First-principles data

We ran r²SCAN+rVV10 and r²SCAN on YPS4 [P-1] and found that its wavenumber of the most intense infrared band is 604 cm-1, its IR intensity of the most intense mode is 469 km/mol, its total infrared absorption intensity is 1942 km/mol and its wavenumber of the highest-lying longitudinal polar phonon is 633 cm-1.

We ran r²SCAN+rVV10 and r²SCAN on Mg2Al2Se3S2 [P-3m1] and found that its wavenumber of the most intense infrared band is 296 cm-1, its IR intensity of the most intense mode is 1415 km/mol, its total infrared absorption intensity is 3611 km/mol and its wavenumber of the highest-lying longitudinal polar phonon is 578 cm-1.

We ran r²SCAN+rVV10 and r²SCAN on rhombohedral Cu3NbSTe3 [R3m, no. 160] and found that its wavenumber of the most intense infrared band is 407 cm-1, its IR intensity of the most intense mode is 154 km/mol, its total infrared absorption intensity is 254 km/mol and its wavenumber of the highest-lying longitudinal polar phonon is 413 cm-1.

We ran r²SCAN+rVV10 and r²SCAN on cubic Cs3S3Sb [P213, no. 198] and found that its wavenumber of the most intense infrared band is 300 cm-1, its IR intensity of the most intense mode is 568 km/mol, its total infrared absorption intensity is 1238 km/mol and its wavenumber of the highest-lying longitudinal polar phonon is 342 cm-1.

When orthorhombic Ca2Ga2O5 [Ima2, no. 46] is calculated with r2SCAN meta-GGA, the wavenumber of the most intense infrared band is 325 cm-1, the IR intensity of the most intense mode is 969 km/mol, the total infrared absorption intensity is 6070 km/mol and the wavenumber of the highest-lying longitudinal polar phonon is 757 cm-1.

We ran r²SCAN+rVV10 and r²SCAN on orthorhombic S3SrTe [Pna21, no. 33] and found that its wavenumber of the most intense infrared band is 301 cm-1, its IR intensity of the most intense mode is 439 km/mol, its total infrared absorption intensity is 2088 km/mol and its wavenumber of the highest-lying longitudinal polar phonon is 372 cm-1.

When In3MoO7 [P21] is calculated with r²SCAN+U and HSE06, the wavenumber of the most intense infrared band is 668 cm-1, the IR intensity of the most intense mode is 1111 km/mol, the total infrared absorption intensity is 11800 km/mol and the wavenumber of the highest-lying longitudinal polar phonon is 907 cm-1.

When olivine cobalt(III) phosphate is calculated with r²SCAN+U and HSE06, the wavenumber of the most intense infrared band is 977 cm-1, the IR intensity of the most intense mode is 1967 km/mol, the total infrared absorption intensity is 8016 km/mol and the wavenumber of the highest-lying longitudinal polar phonon is 1225 cm-1.

We ran r²SCAN+U and HSE06 on monoclinic CoO5RuSr [C2/c, no. 15] and found that its wavenumber of the most intense infrared band is 523 cm-1, its IR intensity of the most intense mode is 2934 km/mol, its total infrared absorption intensity is 15348 km/mol and its wavenumber of the highest-lying longitudinal polar phonon is 784 cm-1.

When BiCu3S3 [P212121] is calculated with r2SCAN meta-GGA, the wavenumber of the most intense infrared band is 280 cm-1, the IR intensity of the most intense mode is 144 km/mol, the total infrared absorption intensity is 1120 km/mol and the wavenumber of the highest-lying longitudinal polar phonon is 346 cm-1.

When trigonal barium tetragermanate [P321, no. 150] is calculated with r2SCAN meta-GGA, the wavenumber of the most intense infrared band is 559 cm-1, the IR intensity of the most intense mode is 1474 km/mol, the total infrared absorption intensity is 8813 km/mol and the wavenumber of the highest-lying longitudinal polar phonon is 901 cm-1.

When cubic AlBa2O6Ru [Fm-3m, no. 225] is calculated with r²SCAN and HSE06, the wavenumber of the most intense infrared band is 272 cm-1, the IR intensity of the most intense mode is 10074 km/mol, the total infrared absorption intensity is 13008 km/mol and the wavenumber of the highest-lying longitudinal polar phonon is 675 cm-1.

When zircon erbium orthovanadate is calculated with r2SCAN meta-GGA, the wavenumber of the most intense infrared band is 799 cm-1, the IR intensity of the most intense mode is 2807 km/mol, the total infrared absorption intensity is 5533 km/mol and the wavenumber of the highest-lying longitudinal polar phonon is 974 cm-1.

When orthorhombic rubidium cobalt fluoride [Cmcm, no. 63] is calculated with r²SCAN+U and HSE06, the wavenumber of the most intense infrared band is 405 cm-1, the IR intensity of the most intense mode is 179 km/mol, the total infrared absorption intensity is 985 km/mol and the wavenumber of the highest-lying longitudinal polar phonon is 501 cm-1.

When tetragonal tungsten oxytetrafluoride [I4, no. 79] is calculated with r²SCAN+rVV10 and r²SCAN, the wavenumber of the most intense infrared band is 895 cm-1, the IR intensity of the most intense mode is 1175 km/mol, the total infrared absorption intensity is 2432 km/mol and the wavenumber of the highest-lying longitudinal polar phonon is 1032 cm-1.

When tetragonal Ba2F2GeTe2 [P-4m2, no. 115] is calculated with r²SCAN+rVV10 and r²SCAN, the wavenumber of the most intense infrared band is 253 cm-1, the IR intensity of the most intense mode is 656 km/mol, the total infrared absorption intensity is 2146 km/mol and the wavenumber of the highest-lying longitudinal polar phonon is 322 cm-1.